Simulation summary

r2SCAN with HSE06 band edges gives a vacancy on the Sb sublattice in YNiSb (space group F-43m) a transition level above valence band (+1/0) of 0.20 eV and a transition level below conduction band (+1/0) of 0.24 eV.

HSE06 gives La replacing Sr in Sr3CaO4 (space group Cmmm) (site 4f at 0.25 0.25 0.5) a transition level above valence band (+1/0) of 4.79 eV and a transition level below conduction band (+1/0) of 0.02 eV.

r2SCAN+rVV10 with HSE06 band edges gives a Tl antisite on the Bi site in TlBiTe2 (thallium bismuth ditelluride) (space group R-3m) (in the growth that favours it most) (remark: further charges may be stable) a formation energy with Fermi level in mid gap of 0.06 eV.

r2SCAN+rVV10 with HSE06 band edges gives a vacancy on the S sublattice in Sr6SeS5 (space group C2/m) (site 4g at 0 0.33 0, in the growth that favours it most) (remark: further charges may be stable) a formation energy with Fermi level at valence band top (charge +2) of -3.95 eV, a formation energy with Fermi level at valence band top (charge +1) of -2.38 eV and a formation energy with Fermi level at valence band top (charge 0) of 0.48 eV.

r2SCAN+rVV10 gives orthorhombic PdSe2 (space group Pbca) a nearest neighbours (Se–Se) of 2.39 Å and a nearest neighbours (Pd–Se) of 2.45 Å.

r2SCAN with HSE06 band edges gives the H interstitial in double perovskite Sr2DyNbO6 (remark: 4f levels left out) a transition level above valence band (+1/-1) of 4.12 eV and a transition level below conduction band (+1/-1) of 0.75 eV.

HSE06 gives Cl vacancy in RbZn2(BO3)Cl2 (space group R32) a transition level above valence band (+1/0) of 4.13 eV, a transition level below conduction band (+1/0) of 1.48 eV, a transition level above valence band (0/-1) of 4.63 eV and a transition level below conduction band (0/-1) of 0.97 eV.

r2SCAN predicts that the complex formed by Zr replacing Hf and Zr replacing Hf in ferroelectric orthorhombic hafnium(IV) oxide has a transition level above valence band (0/-1) of 4.66 eV.

r2SCAN with HSE06 band edges predicts that interstitial O in Ca2SiB2O7 (space group P-421m) has a zero phonon line (electron capture at charge -1) of 4.60 eV, a relaxation energy (electron capture at charge -1) of 1.91 eV, a mean phonon energy (electron capture at charge -1) of 87 meV, a classical barrier to nonradiative capture (electron capture at charge -1) of 0.95 eV, an emission peak if radiative (electron capture at charge -1) of 2.69 eV and an emission width at 300 K (electron capture at charge -1) of 1.00 eV.

HSE06 predicts that the (100) surface of Ba4Hf3S10 (space group I4/mmm) (terminated by Ba4Hf3S10 over Ba4Hf3S10, from the bulk band edges) has an ionization potential of 5.30 eV.

HSE06 gives In replacing Cd in wurtz-stannite Ag2CdSiS4 (remark: further charges may be stable) a transition level above valence band (+1/-1) of 1.79 eV and a transition level below conduction band (+1/-1) of 0.41 eV.

HSE06 predicts that Sc replacing Mg in MgO (magnesium monoxide) (space group Fm-3m) has a transition level above valence band (+1/0) of 6.27 eV and a transition level below conduction band (+1/0) of 0.27 eV.

r2SCAN gives a neutral vacancy on the S sublattice in chalcopyrite silver thioaluminate (space group I-42d) (S-rich) a formation energy of 3.13 eV.

r2SCAN with HSE06 band edges predicts that interstitial Ba in BaHfF6 (space group Cmme) (remark: further charges may be stable) has a zero phonon line (hole capture at charge +1) of 7.71 eV, a relaxation energy (hole capture at charge +1) of 1.44 eV, a mean phonon energy (hole capture at charge +1) of 39 meV, a classical barrier to nonradiative capture (hole capture at charge +1) of 6.79 eV, an emission peak if radiative (hole capture at charge +1) of 6.26 eV and an emission width at 300 K (hole capture at charge +1) of 0.70 eV.

HSE06 gives a vacancy on the Cl sublattice in Ca3AsCl3 (space group Pm-3m) a transition level above valence band (+1/0) of 1.75 eV and a transition level below conduction band (+1/0) of 0.98 eV.

HSE06 gives the complex formed by N replacing As and O replacing As in zinc-blende gallium monoarsenide (space group F-43m) (remark: the host may rearrange around N_As–O_As(-1)) a net spin moment (charge -1) of 0 μB.

r2SCAN predicts that Be and Zn on each other's sites in ZnBe3O4 (space group I-42m) (charge: 0) has an energy to exchange two nearby atoms of -0.17 eV.

r2SCAN predicts that the complex formed by N replacing C and P replacing C in 4H-carborundum (space group P63mc) has a lowest energy found relative to the nearest pair (charge +2, 4.35 Å apart) of -0.11 eV and a lowest energy found relative to the nearest pair (charge +2, 4.36 Å apart) of -0.11 eV.

r2SCAN predicts that Hf_i diffusion in hexagonal lanthanum sesquioxide (space group P-3m1) (+4 charge state) has a migration barrier (within the (0 0 1) plane) of 1.42 eV and a upper bound on the migration barrier (in all three dimensions) of 2.69 eV.

r2SCAN+U gives the (001) surface of Y2CoF8 (space group C2/m) (terminated by a half layer of Co over F, from the bulk band edges) an ionization potential of 7.51 eV.

r2SCAN gives the (101) surface of Th2N2Te (space group I4/mmm) (ending in Th over N) a tensile surface stress averaged over directions of 0.8 N/m.

r2SCAN predicts that the (10-10) surface of C14 Laves phase TiFe2 (space group P63/mmc) (ending in Ti2Fe over 2 Fe) has a surface energy of 2.52 J/m2.

r2SCAN with HSE06 band edges gives C on N's site in GaAlN2 (space group I-42d) an emission width at 300 K (electron capture at charge 0) of 0.54 eV.

r2SCAN with HSE06 band edges gives interstitial O in Y2WO6 (space group P212121) (in the growth that favours it most) a formation energy with Fermi level at valence band top (charge +2) of -0.68 eV, a formation energy with Fermi level at valence band top (charge +1) of 0.57 eV, a formation energy with Fermi level at valence band top (charge 0) of 2.26 eV, a formation energy with Fermi level at valence band top (charge -1) of 5.01 eV and a formation energy with Fermi level at valence band top (charge -2) of 7.48 eV.

r2SCAN+rVV10 with HSE06 band edges predicts that Zr2SeS3 (space group C2/m) has a p type limit above valence band of 0.68 eV and a n type limit below conduction band of -0.79 eV.

r2SCAN predicts that the (010) surface of Ag3PSe4 (space group Pmn21) (terminated by 2 Se over 2 Ag) has a calculated gap at face of 0.74 eV.

r2SCAN with HSE06 band edges predicts that Gd replacing Zn in MgZn3S4 (space group I-42m) (site 4d at 0 0.5 0.25) has an emission width at 300 K (hole capture at charge 0) of 0.42 eV.

r2SCAN predicts that the (101) surface of Sc2Ti2SbAs (space group I4mm) (terminated by Sc over Ti and, on the other side, terminated by Sb over Ti) has a mean surface energy of 1.53 J/m² and a mean tensile surface stress averaged over directions of 1.6 N/m.

r2SCAN gives the (010) surface of Ba7In2Se6F8 (space group C2/m) (terminated by Ba7In2Se6F8 over Ba7In2Se6F8) a tensile surface stress averaged over directions of 0.1 N/m.

r2SCAN with HSE06 band edges gives Y on Co's site in YCo3O6 (space group C2/m) (site 4h at 0 0.17 0.5) (remark: further charges may be stable) a zero phonon line (hole capture at charge -1) of 3.36 eV, a relaxation energy (hole capture at charge -1) of 0.65 eV, a mean phonon energy (hole capture at charge -1) of 66 meV, a lower bound on the Huang Rhys factor (hole capture at charge -1) of 9.7, a classical barrier to nonradiative capture (hole capture at charge -1) of 2.85 eV and an emission peak if radiative (hole capture at charge -1) of 2.71 eV.

HSE06 predicts that the random-alloy phase of LaLuxSc1−xO3 (x = 0.375) (space group Pnma) has a calculated band gap with spin-orbit coupling of 5.67 eV, a calculated gap bowing of 0.56 eV and a bowing with spin-orbit coupling of 1.20 eV.

r2SCAN gives the (100) surface of Ca3Ga2P4 (space group C2/c) (terminated by Ga over P) a calculated gap at face of 1.16 eV.